the reaction AlH(CH3)2* → AlH(CH3)* + CH3* on Al/Sc-terminated Al3Sc(111) precovered with 2.5 (MeCp) per nm², 2.03 nm² cell by r2SCAN+rVV10//rev-vdW-DF2 (remark: the same calculation in rev-vdW-DF2 missed its lab check on clean surfaces' barriers; the surface itself rearranges; may include a further rebuilding of the surface; the clean surface's cell may differ in width) → difference in gas-referenced transition-state energy between the covered and clean surfaces (covered − clean) 0.47 eV
reaction Ru(cymene)(chd)* → Ru(cymene)* + chd* on Ru(0001) precovered with 5.7 NH per nm², 1.59 nm² cell, chd: 1,3-cyclohexadiene, cymene: p-cymene by rev-vdW-DF2 (remark: this method missed its lab check on clean surfaces' barriers; the barrier may be too high, as the path starts above the reactants' lowest state; the clean surface's value is doubtful; it binds differently on the clean surface) → difference in gas-referenced transition-state energy between the covered and clean surfaces (covered − clean) 2.01 eV
the reaction MoO2F2* → MoOF2* + O* on Mo(110) precovered with 3.6 C2H5 per nm², 1.12 nm² cell by optB88-vdW//rev-vdW-DF2 (remark: the same calculation in rev-vdW-DF2 missed its lab check on clean surfaces' barriers; the layer rearranges into a higher form than its reference, and a lower one may exist; the clean surface was searched harder than the layer) → difference in gas-referenced transition-state energy between the covered and clean surfaces (covered − clean) 0.15 eV
reaction Rh(acac)(CO)2* → Rh(CO)2* + acac* on Rh(211) precovered with 7.9 NH per nm², 1.78 nm² cell, acac: acetylacetonate by RPBE//rev-vdW-DF2 (remark: DFT didn't follow the whole path; it binds differently on the clean surface) → difference in gas-referenced transition-state energy between the covered and clean surfaces (covered − clean) 2.56 eV
dissociation of adsorbed CH3CH(CH3)OH into adsorbed CH3CH(CH3)O and H on Ir(111) with 1.9 preadsorbed Cp ligands per nm², slab cell with a surface area of 1.61 nm² by RPBE//rev-vdW-DF2 (remark: the layer has a lower arrangement that the search missed; it binds differently on the clean surface; the clean surface's cell may differ in width) → difference in gas-referenced transition-state energy between the covered and clean surfaces (covered − clean) 0.10 eV
dissociation of SiH2I2* into SiH2I* and I* on the Si-terminated (112) surface of tetragonal MoSi2 precovered with 5.6 I atoms/nm², slab cell with a surface area of 1.24 nm² by r2SCAN+rVV10//rev-vdW-DF2 (remark: the same calculation in rev-vdW-DF2 missed its lab check on clean surfaces' barriers; the barrier may be far too high, as the path may not begin at the reactant's lowest pose; the surface itself rearranges; the layer rearranges into a higher form than its reference, and a lower one may exist; the search may have missed a lower arrangement of the layer; it binds differently on the clean surface) → difference in gas-referenced transition-state energy between the covered and clean surfaces (covered − clean) 1.28 eV
the reaction NiCp2* → Ni(Cp)* + (Cp)* on Ni/Si-terminated NiSi(111) precovered with 2.6 N(CH3)2 per nm², 1.54 nm² cell by optB88-vdW//rev-vdW-DF2 (remark: the same calculation in rev-vdW-DF2 missed its lab check on clean surfaces' barriers; only an estimate, as no saddle converged; the clean surface's value is doubtful) → difference in gas-referenced transition-state energy between the covered and clean surfaces (covered − clean) 0.59 eV
the reaction SiH2Cl2* → SiH2Cl* + Cl* on Si-terminated C54-TiSi2(111) precovered with 5.9 I per nm², 1.36 nm² cell by RPBE//rev-vdW-DF2 (remark: the layer has a lower arrangement that the search missed; the surface itself rearranges; counts from the reactant's rearranged layer; the saddle is mainly another motion than the bond's breaking; it binds differently on the clean surface; the clean surface's value is doubtful) → difference in gas-referenced transition-state energy between the covered and clean surfaces (covered − clean) 1.68 eV
the reaction H2* → 2 H* on Si-terminated IrSi(011) (axes b < a < c) precovered with 8.9 Cl per nm², 1.57 nm² cell by RPBE//rev-vdW-DF2 (remark: it binds differently on the clean surface; the clean surface's value is doubtful) → difference in gas-referenced transition-state energy between the covered and clean surfaces (covered − clean) -0.25 eV
reaction Ni(PF3)* → Ni* + PF3* on Ni-terminated δ-Ni2Si(100) (axes b < a < c) precovered with 1.9 PF3 per nm², slab cell with a surface area of 1.05 nm² by rev-vdW-DF2 (remark: this method missed its lab check on clean surfaces' barriers; the clean surface's value is doubtful) → difference in gas-referenced transition-state energy between the covered and clean surfaces (covered − clean) 0.22 eV
reaction SiF* → F* + Si* on Si-terminated NbSi2(10-12) precovered with 13.7 Si per nm², slab cell with a surface area of 1.53 nm² by r2SCAN+rVV10//rev-vdW-DF2 (remark: the same calculation in rev-vdW-DF2 missed its lab check on clean surfaces' barriers; the layer has a lower arrangement that the search missed; the surface itself rearranges) → difference in gas-referenced transition-state energy between the covered and clean surfaces (covered − clean) -0.29 eV
the reaction SiH2I2* → SiH2I* + I* on Si-terminated tetragonal WSi2(112) precovered with 4.8 CH3 per nm², 1.24 nm² cell by RPBE//rev-vdW-DF2 (remark: the barrier may be too high, as the path starts above the reactants' lowest state; the surface itself rearranges; the layer rearranges into a higher form than its reference, and a lower one may exist; it binds differently on the clean surface) → difference in gas-referenced transition-state energy between the covered and clean surfaces (covered − clean) 1.91 eV